Relaxed structures from a DFT study of interstitial B at the coincidence interface of tetragonal MoSi2(110) with Ru(0001)

They can include metastable forms and reference structures, such as a clean host or a free molecule. Learned potentials proposed many of the starting structures, and made any amorphous part.

A periodic cell (BMo42Ru76Si84), relaxed in r2SCAN with the first 40 atoms held:
203
Lattice="11.2827 3.9183 0 2.2264 11.755 0 -0.1415 0.4858 22.0889" pbc="T T T"
Ru 4.517 6.763 18.339
Ru 7.718 11.385 18.328
Ru 2.118 11.882 18.348
Ru 8.414 4.146 18.404
Ru 5.794 4.339 18.433
Ru 3.049 4.601 18.406
Ru 10.044 6.391 18.44
Ru 10.327 11.201 18.42
Ru 9.198 13.716 18.431
Ru 4.152 2.087 18.53
Ru 1.459 2.294 18.458
Ru 1.868 7.049 18.457
Ru 11.603 8.72 18.48
Ru 8.821 8.961 18.473
Ru 7.291 6.722 18.571
Ru 6.128 9.218 18.63
Ru 3.401 9.275 18.559
Ru 4.854 11.588 18.589
Ru 11.992 13.379 18.613
Si 0.218 2.161 20.59
Si 4.746 4.825 20.564
Si 9.343 4.796 20.554
Si 2.537 6.048 20.6
Si 4.74 10 20.601
Si 9.266 10.03 20.606
Si 9.257 12.56 20.561
Mo 2.497 3.477 20.746
Mo 4.809 7.426 20.72
Si 2.464 8.647 20.668
Si 7.117 8.63 20.689
Mo 2.495 11.251 20.725
Mo 6.958 11.342 20.727
Mo 11.532 11.267 20.733
Si 4.717 12.712 20.682
Si 4.84 2.19 20.785
Mo 7.038 3.479 20.784
Si 7.064 5.976 20.786
Mo 9.29 7.379 20.767
Si 11.446 14.008 20.783
Si 11.501 8.676 20.881
Si 3.804 6.255 0.832
Si 6.028 10.165 0.839
Si 3.76 11.456 0.844
Si 8.27 11.466 0.838
Si 1.533 2.325 0.867
Si 6.074 2.336 0.895
Si 3.79 3.631 0.855
Si 8.317 3.627 0.863
Mo 1.544 4.943 0.878
Mo 6.043 4.943 0.885
Mo 10.574 4.929 0.886
Si 8.319 6.243 0.878
Si 1.517 7.542 0.859
Si 10.532 7.535 0.913
Si 6.043 7.552 0.86
Mo 3.786 8.848 0.864
Mo 8.287 8.869 0.868
Si 10.554 10.166 0.856
Mo 6.013 12.779 0.873
Mo 10.542 12.755 0.877
Si 12.818 14.077 0.872
Si 0.409 1.656 3.122
Mo 2.673 2.975 3.132
Mo 7.192 2.973 3.135
Si 4.935 4.285 3.13
Si 9.462 4.284 3.125
Si 2.661 5.582 3.131
Si 7.168 5.579 3.121
Mo 4.921 6.892 3.129
Mo 9.436 6.894 3.136
Si 2.674 8.204 3.115
Si 7.185 8.209 3.116
Si 11.713 8.207 3.129
Si 4.903 9.497 3.116
Si 9.419 9.504 3.121
Mo 2.654 10.806 3.131
Mo 7.166 10.812 3.129
Mo 11.687 10.808 3.131
Si 4.915 12.121 3.128
Si 9.43 12.119 3.126
Si 7.144 13.416 3.129
Si 11.667 13.41 3.119
Si 1.566 2.324 5.399
Si 6.081 2.325 5.396
Si 3.791 3.616 5.399
Si 8.316 3.615 5.381
Mo 1.546 4.93 5.385
Mo 6.06 4.932 5.383
Mo 10.583 4.928 5.386
Si 3.804 6.24 5.378
Si 8.331 6.237 5.382
Si 1.528 7.534 5.382
Si 6.036 7.535 5.377
Si 10.569 7.534 5.376
Mo 3.794 8.845 5.387
Mo 8.313 8.844 5.377
Si 6.059 10.165 5.39
Si 10.579 10.161 5.391
Si 3.778 11.454 5.388
Si 8.286 11.455 5.388
Mo 6.037 12.769 5.386
Mo 10.556 12.764 5.379
Si 12.831 14.076 5.386
Mo 7.203 2.976 7.631
Si 7.192 5.562 7.622
Mo 4.92 6.877 7.641
Mo 9.468 6.872 7.63
Si 7.22 8.208 7.596
Si 11.71 8.19 7.649
Si 4.921 9.508 7.645
Si 9.43 9.501 7.638
Mo 2.678 10.797 7.648
Mo 7.169 10.812 7.633
Mo 11.702 10.795 7.632
Si 7.156 13.418 7.647
Si 11.67 13.395 7.619
Si 0.447 1.654 7.671
Mo 2.68 2.974 7.653
Si 4.941 4.271 7.656
Si 9.488 4.255 7.654
Si 2.66 5.568 7.68
Si 2.668 8.192 7.664
Si 4.932 12.125 7.677
Si 9.429 12.111 7.653
Si 5.992 7.687 9.687
Mo 6.12 4.942 9.842
Si 8.514 6.072 9.805
Mo 8.305 8.853 9.825
Si 10.543 10.246 9.838
Mo 10.559 12.747 9.83
Si 8.388 13.957 9.824
Si 12.755 14.037 9.82
Mo 1.519 4.887 9.886
Mo 10.66 4.873 9.873
Si 10.499 7.634 9.911
Mo 3.794 8.846 9.876
Si 3.839 11.37 9.948
Mo 6.052 12.821 9.889
Si 1.576 2.321 10.018
Si 3.869 3.674 9.966
Si 3.766 6.267 10
Si 8.268 11.408 10.049
Si 8.347 3.63 10.057
Si 1.557 7.49 10.076
Si 6.092 10.194 10.055
B 7.099 6.694 11.009
Ru 5.539 2.888 11.948
Ru 11.414 7.029 11.982
Ru 2.865 3.05 12.065
Ru 4.387 5.29 12.126
Ru 8.754 7.314 12.137
Ru 10.24 9.533 12.07
Ru 2.096 10.252 12.095
Ru 3.599 12.505 12.051
Ru 3.187 7.73 12.232
Ru 5.803 7.665 12.204
Ru 7.496 9.866 12.177
Ru 4.792 10.081 12.178
Ru 11.746 11.906 12.192
Ru 9.126 12.11 12.208
Ru 10.572 14.287 12.198
Ru 9.846 4.852 12.294
Ru 7.169 4.979 12.257
Ru 1.723 5.57 12.277
Ru 6.37 12.215 12.278
Ru 4.193 2.11 14.243
Ru 11.555 8.693 14.235
Ru 10.371 11.133 14.236
Ru 1.474 2.322 14.252
Ru 5.752 4.366 14.284
Ru 2.993 4.559 14.262
Ru 10.04 6.465 14.257
Ru 7.277 6.677 14.277
Ru 4.535 6.84 14.264
Ru 1.802 7.087 14.348
Ru 8.818 8.901 14.261
Ru 6.076 9.15 14.271
Ru 3.36 9.343 14.282
Ru 7.648 11.38 14.331
Ru 4.886 11.616 14.284
Ru 2.17 11.807 14.254
Ru 11.944 13.462 14.257
Ru 9.126 13.705 14.255
Ru 8.461 4.146 14.352
Ru 2.891 2.998 16.346
Ru 9.895 4.875 16.307
Ru 4.441 5.232 16.292
Ru 11.77 11.878 16.347
Ru 9.097 12.103 16.281
Ru 5.592 2.785 16.369
Ru 7.16 5.121 16.39
Ru 1.702 5.48 16.377
Ru 11.458 7.129 16.372
Ru 8.723 7.341 16.353
Ru 5.971 7.564 16.392
Ru 3.26 7.775 16.357
Ru 10.249 9.582 16.373
Ru 7.506 9.778 16.375
Ru 4.783 10.02 16.375
Ru 2.064 10.227 16.381
Ru 6.313 12.285 16.383
Ru 3.597 12.487 16.354
Ru 10.633 14.299 16.374

A periodic cell (BMo42Ru76Si84), relaxed in r2SCAN with the first 40 atoms held:
203
Lattice="11.2827 3.9183 0 2.2264 11.755 0 -0.1415 0.4858 22.0889" pbc="T T T"
Ru 4.517 6.763 18.339
Ru 7.718 11.385 18.328
Ru 2.118 11.882 18.348
Ru 8.414 4.146 18.404
Ru 5.794 4.339 18.433
Ru 3.049 4.601 18.406
Ru 10.044 6.391 18.44
Ru 10.327 11.201 18.42
Ru 9.198 13.716 18.431
Ru 4.152 2.087 18.53
Ru 1.459 2.294 18.458
Ru 1.868 7.049 18.457
Ru 11.603 8.72 18.48
Ru 8.821 8.961 18.473
Ru 7.291 6.722 18.571
Ru 6.128 9.218 18.63
Ru 3.401 9.275 18.559
Ru 4.854 11.588 18.589
Ru 11.992 13.379 18.613
Si 0.218 2.161 20.59
Si 4.746 4.825 20.564
Si 9.343 4.796 20.554
Si 2.537 6.048 20.6
Si 4.74 10 20.601
Si 9.266 10.03 20.606
Si 9.257 12.56 20.561
Mo 2.497 3.477 20.746
Mo 4.809 7.426 20.72
Si 2.464 8.647 20.668
Si 7.117 8.63 20.689
Mo 2.495 11.251 20.725
Mo 6.958 11.342 20.727
Mo 11.532 11.267 20.733
Si 4.717 12.712 20.682
Si 4.84 2.19 20.785
Mo 7.038 3.479 20.784
Si 7.064 5.976 20.786
Mo 9.29 7.379 20.767
Si 11.446 14.008 20.783
Si 11.501 8.676 20.881
Si 3.79 6.268 0.833
Si 6.015 10.178 0.836
Si 3.746 11.47 0.844
Si 8.257 11.48 0.837
Si 1.519 2.339 0.867
Si 6.061 2.352 0.894
Si 3.777 3.644 0.856
Si 8.304 3.642 0.863
Mo 10.561 4.943 0.885
Mo 1.53 4.956 0.88
Mo 6.03 4.957 0.885
Si 8.305 6.258 0.88
Si 10.518 7.549 0.915
Si 1.502 7.555 0.859
Si 6.03 7.565 0.86
Mo 3.772 8.861 0.863
Mo 8.274 8.882 0.869
Si 10.541 10.178 0.855
Mo 6 12.793 0.871
Mo 10.529 12.768 0.875
Si 12.804 14.091 0.87
Si 0.381 1.683 3.125
Mo 2.647 3.001 3.132
Mo 7.168 2.999 3.134
Si 4.911 4.313 3.132
Si 9.435 4.311 3.127
Si 2.634 5.606 3.134
Si 7.144 5.605 3.125
Mo 4.895 6.917 3.129
Mo 9.411 6.919 3.139
Si 2.646 8.227 3.111
Si 7.16 8.235 3.116
Si 11.685 8.232 3.135
Si 4.877 9.522 3.111
Si 9.395 9.527 3.121
Mo 2.628 10.832 3.129
Mo 7.141 10.838 3.122
Mo 11.661 10.833 3.13
Si 4.889 12.148 3.122
Si 9.407 12.146 3.119
Si 7.12 13.444 3.125
Si 11.641 13.436 3.118
Si 1.523 2.364 5.397
Si 6.047 2.366 5.392
Si 3.754 3.655 5.399
Si 8.283 3.655 5.386
Mo 1.507 4.967 5.388
Mo 6.025 4.969 5.387
Mo 10.544 4.966 5.387
Si 3.767 6.274 5.38
Si 8.294 6.276 5.393
Si 1.491 7.57 5.382
Si 6.001 7.567 5.378
Si 10.526 7.569 5.401
Mo 3.755 8.88 5.378
Mo 8.275 8.883 5.375
Si 6.022 10.203 5.377
Si 10.543 10.196 5.392
Si 3.736 11.492 5.377
Si 8.257 11.496 5.362
Mo 6.001 12.808 5.378
Mo 10.52 12.802 5.378
Si 12.79 14.115 5.383
Mo 7.16 3.025 7.635
Mo 4.873 6.925 7.643
Si 7.173 8.252 7.593
Si 4.867 9.54 7.605
Si 9.381 9.549 7.64
Mo 2.621 10.847 7.634
Mo 11.655 10.843 7.634
Mo 7.128 10.864 7.598
Si 4.87 12.19 7.639
Si 9.387 12.16 7.649
Si 11.626 13.448 7.623
Si 7.112 13.473 7.63
Si 0.383 1.712 7.676
Mo 2.63 3.026 7.652
Si 4.901 4.32 7.659
Si 9.429 4.32 7.677
Si 2.611 5.615 7.687
Si 7.152 5.604 7.651
Mo 9.413 6.923 7.655
Si 2.622 8.238 7.662
Si 11.654 8.236 7.665
Si 6.108 7.433 9.694
Si 5.919 10.444 9.741
Mo 3.788 8.921 9.839
Mo 8.228 8.915 9.829
Si 10.484 10.32 9.831
Mo 10.51 12.797 9.83
Si 8.328 14.019 9.81
Si 12.707 14.096 9.831
Mo 1.454 4.941 9.893
Mo 10.582 4.944 9.878
Mo 6.024 4.971 9.88
Si 3.712 11.434 9.928
Mo 6.003 12.89 9.867
Si 1.521 2.36 10.018
Si 3.78 3.736 9.957
Si 8.303 6.215 10.012
Si 3.723 6.307 10.046
Si 1.538 7.552 10.044
Si 10.42 7.655 9.95
Si 8.297 3.697 10.073
Si 8.197 11.489 10.096
B 6.136 8.948 10.978
Ru 5.578 2.835 12.005
Ru 11.441 7.024 11.997
Ru 10.263 9.476 11.995
Ru 2.885 3.013 12.061
Ru 8.737 7.257 12.143
Ru 2.137 10.216 12.091
Ru 3.647 12.474 12.05
Ru 7.245 5.007 12.22
Ru 4.398 5.239 12.179
Ru 5.968 7.344 12.203
Ru 3.229 7.703 12.19
Ru 7.607 9.835 12.246
Ru 4.788 10.029 12.185
Ru 11.771 11.887 12.181
Ru 9.153 12.088 12.227
Ru 10.6 14.269 12.197
Ru 9.853 4.829 12.291
Ru 1.764 5.542 12.283
Ru 6.386 12.197 12.266
Ru 4.208 2.086 14.247
Ru 11.578 8.683 14.234
Ru 10.396 11.104 14.24
Ru 2.193 11.784 14.243
Ru 1.486 2.305 14.256
Ru 8.467 4.127 14.349
Ru 5.779 4.351 14.284
Ru 3.002 4.537 14.273
Ru 10.058 6.459 14.257
Ru 7.319 6.636 14.269
Ru 4.551 6.826 14.268
Ru 1.831 7.079 14.341
Ru 8.85 8.89 14.279
Ru 6.096 9.098 14.283
Ru 3.388 9.318 14.269
Ru 7.657 11.378 14.339
Ru 4.909 11.597 14.277
Ru 11.963 13.443 14.253
Ru 9.149 13.691 14.251
Ru 2.902 2.984 16.349
Ru 9.907 4.864 16.292
Ru 4.453 5.226 16.283
Ru 11.785 11.866 16.346
Ru 9.11 12.092 16.28
Ru 3.607 12.473 16.35
Ru 5.602 2.776 16.371
Ru 7.174 5.11 16.388
Ru 1.71 5.476 16.377
Ru 11.47 7.121 16.378
Ru 8.734 7.331 16.368
Ru 5.988 7.535 16.392
Ru 3.268 7.774 16.369
Ru 10.263 9.572 16.379
Ru 7.517 9.768 16.369
Ru 4.788 10.009 16.372
Ru 2.078 10.216 16.374
Ru 6.318 12.274 16.393
Ru 10.649 14.289 16.375

A periodic cell (BMo42Ru76Si84), relaxed in r2SCAN with the first 40 atoms held:
203
Lattice="11.2827 3.9183 0 2.2264 11.755 0 -0.1415 0.4858 22.0889" pbc="T T T"
Ru 4.517 6.763 18.339
Ru 7.718 11.385 18.328
Ru 2.118 11.882 18.348
Ru 8.414 4.146 18.404
Ru 5.794 4.339 18.433
Ru 3.049 4.601 18.406
Ru 10.044 6.391 18.44
Ru 10.327 11.201 18.42
Ru 9.198 13.716 18.431
Ru 4.152 2.087 18.53
Ru 1.459 2.294 18.458
Ru 1.868 7.049 18.457
Ru 11.603 8.72 18.48
Ru 8.821 8.961 18.473
Ru 7.291 6.722 18.571
Ru 6.128 9.218 18.63
Ru 3.401 9.275 18.559
Ru 4.854 11.588 18.589
Ru 11.992 13.379 18.613
Si 0.218 2.161 20.59
Si 4.746 4.825 20.564
Si 9.343 4.796 20.554
Si 2.537 6.048 20.6
Si 4.74 10 20.601
Si 9.266 10.03 20.606
Si 9.257 12.56 20.561
Mo 2.497 3.477 20.746
Mo 4.809 7.426 20.72
Si 2.464 8.647 20.668
Si 7.117 8.63 20.689
Mo 2.495 11.251 20.725
Mo 6.958 11.342 20.727
Mo 11.532 11.267 20.733
Si 4.717 12.712 20.682
Si 4.84 2.19 20.785
Mo 7.038 3.479 20.784
Si 7.064 5.976 20.786
Mo 9.29 7.379 20.767
Si 11.446 14.008 20.783
Si 11.501 8.676 20.881
Si 3.789 6.249 0.828
Si 6.013 10.16 0.836
Si 3.745 11.451 0.846
Si 8.254 11.462 0.838
Si 1.516 2.319 0.863
Si 6.059 2.332 0.894
Si 3.775 3.624 0.855
Si 8.302 3.621 0.865
Mo 1.528 4.937 0.878
Mo 6.028 4.937 0.881
Mo 10.557 4.924 0.884
Si 8.303 6.238 0.878
Si 1.501 7.537 0.858
Si 6.029 7.548 0.857
Si 10.516 7.529 0.911
Mo 3.77 8.843 0.862
Mo 8.272 8.863 0.867
Si 10.539 10.16 0.851
Mo 10.526 12.749 0.874
Mo 5.998 12.774 0.871
Si 12.802 14.072 0.871
Si 0.378 1.645 3.124
Mo 2.643 2.963 3.129
Mo 7.165 2.961 3.133
Si 4.909 4.275 3.126
Si 9.433 4.273 3.127
Si 2.63 5.57 3.125
Si 7.142 5.568 3.121
Mo 4.893 6.881 3.122
Mo 9.407 6.883 3.135
Si 2.645 8.194 3.108
Si 7.158 8.2 3.11
Si 11.678 8.193 3.121
Si 4.875 9.489 3.113
Si 9.391 9.493 3.119
Mo 2.625 10.797 3.129
Mo 7.138 10.802 3.126
Mo 11.656 10.798 3.126
Si 4.886 12.111 3.125
Si 9.402 12.11 3.123
Si 7.116 13.405 3.129
Si 11.637 13.401 3.119
Si 1.519 2.303 5.395
Si 6.041 2.311 5.394
Si 3.75 3.595 5.386
Si 8.277 3.603 5.39
Mo 1.496 4.91 5.368
Mo 6.024 4.913 5.376
Mo 10.541 4.911 5.388
Si 3.766 6.225 5.355
Si 8.291 6.22 5.388
Si 1.482 7.521 5.368
Si 6.001 7.519 5.359
Si 10.52 7.513 5.395
Mo 3.751 8.832 5.377
Mo 8.272 8.832 5.373
Si 10.534 10.145 5.385
Si 6.017 10.152 5.388
Si 3.736 11.438 5.389
Si 8.245 11.441 5.388
Mo 5.997 12.751 5.385
Mo 10.514 12.751 5.38
Si 12.787 14.063 5.386
Mo 2.625 2.947 7.641
Mo 7.153 2.963 7.641
Si 4.898 4.249 7.63
Si 2.574 5.529 7.579
Mo 4.871 6.853 7.596
Mo 9.407 6.855 7.65
Si 2.611 8.17 7.637
Si 7.174 8.191 7.578
Si 4.878 9.474 7.64
Si 9.374 9.477 7.638
Mo 2.623 10.774 7.647
Mo 7.117 10.787 7.64
Mo 11.644 10.777 7.622
Si 7.103 13.393 7.648
Si 11.619 13.384 7.625
Si 0.383 1.634 7.681
Si 9.427 4.256 7.681
Si 7.146 5.554 7.65
Si 11.642 8.161 7.656
Si 4.873 12.096 7.679
Si 9.377 12.096 7.655
Si 3.638 6.109 9.726
Si 6.073 7.543 9.692
Mo 6.005 4.94 9.843
Mo 3.741 8.761 9.837
Si 10.481 10.23 9.814
Mo 10.501 12.731 9.832
Si 8.316 13.956 9.835
Si 12.69 14.021 9.83
Si 3.809 3.61 9.93
Mo 1.461 4.865 9.867
Mo 10.586 4.872 9.89
Si 10.423 7.569 9.934
Mo 8.248 8.829 9.855
Mo 5.987 12.784 9.886
Si 1.528 2.293 10.014
Si 8.272 3.661 10.041
Si 8.277 6.182 10.042
Si 6.047 10.129 10.024
Si 3.756 11.312 9.961
Si 1.506 7.452 10.06
Si 8.208 11.417 10.082
B 4.665 7.064 11.146
Ru 5.593 2.888 12.011
Ru 11.475 7.062 11.989
Ru 3.661 12.509 12.035
Ru 2.89 3.078 12.056
Ru 10.288 9.547 12.053
Ru 4.832 10.065 12.138
Ru 2.153 10.263 12.055
Ru 7.253 5.053 12.186
Ru 4.424 5.263 12.158
Ru 8.797 7.29 12.163
Ru 6.205 7.64 12.237
Ru 7.547 9.901 12.198
Ru 11.777 11.92 12.192
Ru 9.155 12.122 12.221
Ru 10.605 14.3 12.182
Ru 9.859 4.877 12.291
Ru 1.745 5.565 12.281
Ru 3.162 7.845 12.302
Ru 6.413 12.234 12.277
Ru 4.216 2.127 14.245
Ru 11.582 8.703 14.24
Ru 10.396 11.14 14.239
Ru 2.196 11.818 14.242
Ru 9.159 13.718 14.248
Ru 1.496 2.325 14.25
Ru 8.464 4.156 14.342
Ru 5.784 4.394 14.262
Ru 3.011 4.575 14.259
Ru 10.077 6.476 14.272
Ru 7.344 6.655 14.274
Ru 4.594 6.871 14.28
Ru 8.855 8.921 14.279
Ru 6.105 9.166 14.27
Ru 3.395 9.373 14.3
Ru 7.67 11.401 14.341
Ru 4.911 11.617 14.27
Ru 11.972 13.477 14.257
Ru 1.817 7.082 14.36
Ru 2.906 3.005 16.341
Ru 9.908 4.875 16.295
Ru 4.459 5.24 16.279
Ru 11.783 11.889 16.35
Ru 9.112 12.112 16.282
Ru 5.609 2.799 16.364
Ru 7.172 5.122 16.401
Ru 1.715 5.483 16.389
Ru 11.478 7.134 16.378
Ru 8.738 7.346 16.358
Ru 6.002 7.564 16.393
Ru 3.274 7.785 16.364
Ru 10.267 9.588 16.381
Ru 7.519 9.787 16.363
Ru 4.797 10.032 16.396
Ru 2.076 10.237 16.38
Ru 6.322 12.294 16.382
Ru 3.612 12.49 16.353
Ru 10.649 14.306 16.373

A periodic cell (BMo42Ru76Si84), relaxed in r2SCAN with the first 40 atoms held:
203
Lattice="11.2827 3.9183 0 2.2264 11.755 0 -0.1415 0.4858 22.0889" pbc="T T T"
Ru 4.517 6.763 18.339
Ru 7.718 11.385 18.328
Ru 2.118 11.882 18.348
Ru 8.414 4.146 18.404
Ru 5.794 4.339 18.433
Ru 3.049 4.601 18.406
Ru 10.044 6.391 18.44
Ru 10.327 11.201 18.42
Ru 9.198 13.716 18.431
Ru 4.152 2.087 18.53
Ru 1.459 2.294 18.458
Ru 1.868 7.049 18.457
Ru 11.603 8.72 18.48
Ru 8.821 8.961 18.473
Ru 7.291 6.722 18.571
Ru 6.128 9.218 18.63
Ru 3.401 9.275 18.559
Ru 4.854 11.588 18.589
Ru 11.992 13.379 18.613
Si 0.218 2.161 20.59
Si 4.746 4.825 20.564
Si 9.343 4.796 20.554
Si 2.537 6.048 20.6
Si 4.74 10 20.601
Si 9.266 10.03 20.606
Si 9.257 12.56 20.561
Mo 2.497 3.477 20.746
Mo 4.809 7.426 20.72
Si 2.464 8.647 20.668
Si 7.117 8.63 20.689
Mo 2.495 11.251 20.725
Mo 6.958 11.342 20.727
Mo 11.532 11.267 20.733
Si 4.717 12.712 20.682
Si 4.84 2.19 20.785
Mo 7.038 3.479 20.784
Si 7.064 5.976 20.786
Mo 9.29 7.379 20.767
Si 11.446 14.008 20.783
Si 11.501 8.676 20.881
Si 3.798 6.25 0.832
Si 6.022 10.162 0.838
Si 3.755 11.453 0.845
Si 8.264 11.464 0.838
Si 1.527 2.321 0.867
Si 6.069 2.333 0.896
Si 3.784 3.627 0.858
Si 8.311 3.624 0.865
Mo 1.538 4.939 0.88
Mo 6.037 4.939 0.885
Mo 10.568 4.926 0.886
Si 8.313 6.239 0.88
Si 1.512 7.539 0.858
Si 6.037 7.548 0.86
Si 10.526 7.531 0.914
Mo 3.78 8.844 0.864
Mo 8.281 8.865 0.867
Si 10.549 10.162 0.854
Mo 6.008 12.776 0.873
Mo 10.536 12.751 0.876
Si 12.812 14.074 0.872
Si 0.397 1.649 3.126
Mo 2.662 2.968 3.134
Mo 7.182 2.965 3.137
Si 4.926 4.279 3.134
Si 9.45 4.277 3.129
Si 2.651 5.574 3.132
Si 7.158 5.57 3.125
Mo 4.91 6.884 3.13
Mo 9.424 6.886 3.138
Si 2.665 8.197 3.112
Si 7.171 8.2 3.112
Si 11.701 8.198 3.131
Si 4.892 9.491 3.116
Si 9.407 9.495 3.118
Mo 2.644 10.8 3.131
Mo 7.155 10.805 3.127
Mo 11.676 10.802 3.128
Si 4.904 12.115 3.128
Si 9.419 12.113 3.122
Si 7.134 13.41 3.131
Si 11.656 13.405 3.118
Si 1.549 2.312 5.399
Si 6.066 2.317 5.398
Si 3.777 3.606 5.402
Si 8.302 3.607 5.394
Mo 1.53 4.919 5.384
Mo 6.047 4.917 5.389
Mo 10.567 4.915 5.389
Si 3.792 6.229 5.382
Si 8.312 6.223 5.39
Si 1.52 7.526 5.368
Si 6.021 7.521 5.38
Si 10.547 7.516 5.39
Mo 3.779 8.837 5.383
Mo 8.292 8.833 5.368
Si 6.04 10.155 5.388
Si 10.567 10.151 5.375
Si 3.763 11.444 5.391
Si 8.268 11.447 5.382
Mo 6.023 12.758 5.388
Mo 10.541 12.756 5.379
Si 12.817 14.069 5.384
Mo 4.903 6.868 7.638
Mo 9.438 6.855 7.641
Si 7.188 8.185 7.601
Si 11.69 8.161 7.639
Si 9.383 9.472 7.578
Mo 2.659 10.785 7.648
Mo 7.153 10.795 7.629
Mo 11.69 10.787 7.612
Si 9.413 12.094 7.642
Si 11.66 13.394 7.607
Si 0.417 1.639 7.678
Mo 2.661 2.96 7.654
Mo 7.186 2.963 7.653
Si 4.929 4.265 7.662
Si 9.459 4.258 7.68
Si 2.647 5.554 7.677
Si 7.173 5.558 7.662
Si 2.66 8.181 7.66
Si 4.911 9.484 7.653
Si 4.909 12.11 7.678
Si 7.137 13.405 7.655
Si 6.078 7.532 9.74
Si 10.538 10.038 9.652
Mo 8.294 8.831 9.829
Mo 10.548 12.725 9.811
Si 12.739 14.019 9.828
Mo 1.495 4.865 9.879
Mo 10.619 4.873 9.885
Mo 6.048 4.951 9.876
Si 10.461 7.527 9.919
Mo 3.8 8.819 9.87
Si 3.802 11.346 9.946
Mo 6.022 12.8 9.889
Si 8.364 13.969 9.858
Si 1.555 2.298 10.012
Si 3.843 3.646 9.952
Si 3.765 6.25 10.006
Si 8.307 6.18 10.011
Si 6.069 10.126 10.028
Si 8.212 11.401 10.033
Si 8.322 3.677 10.055
Si 1.572 7.455 10.056
B 10.326 11.188 11.271
Ru 5.553 2.887 11.999
Ru 11.445 7.007 11.991
Ru 10.254 9.368 12.043
Ru 3.649 12.494 12.034
Ru 2.873 3.053 12.056
Ru 8.701 7.257 12.149
Ru 5.954 7.536 12.139
Ru 2.124 10.263 12.08
Ru 7.218 5.046 12.208
Ru 4.406 5.302 12.164
Ru 3.239 7.728 12.222
Ru 7.505 9.856 12.167
Ru 4.815 10.035 12.16
Ru 11.912 11.986 12.221
Ru 8.951 12.232 12.231
Ru 10.595 14.323 12.195
Ru 9.833 4.851 12.288
Ru 1.761 5.561 12.271
Ru 6.351 12.21 12.285
Ru 11.568 8.7 14.227
Ru 10.38 11.149 14.249
Ru 2.183 11.81 14.246
Ru 4.202 2.11 14.255
Ru 1.486 2.318 14.253
Ru 5.771 4.377 14.283
Ru 3.002 4.559 14.265
Ru 10.046 6.471 14.256
Ru 7.288 6.671 14.251
Ru 4.568 6.854 14.252
Ru 1.82 7.084 14.344
Ru 8.849 8.915 14.255
Ru 6.09 9.123 14.251
Ru 3.375 9.343 14.279
Ru 7.642 11.374 14.328
Ru 4.888 11.6 14.28
Ru 11.956 13.497 14.276
Ru 9.156 13.741 14.281
Ru 8.45 4.162 14.354
Ru 2.897 2.998 16.348
Ru 9.902 4.88 16.296
Ru 4.447 5.242 16.281
Ru 8.723 7.346 16.349
Ru 11.787 11.884 16.345
Ru 9.092 12.107 16.28
Ru 5.596 2.789 16.374
Ru 7.167 5.13 16.392
Ru 1.707 5.481 16.391
Ru 11.466 7.132 16.372
Ru 5.984 7.558 16.39
Ru 3.267 7.775 16.354
Ru 10.259 9.579 16.378
Ru 7.506 9.775 16.373
Ru 4.792 10.012 16.374
Ru 2.075 10.229 16.382
Ru 6.315 12.281 16.379
Ru 3.603 12.486 16.352
Ru 10.648 14.31 16.396
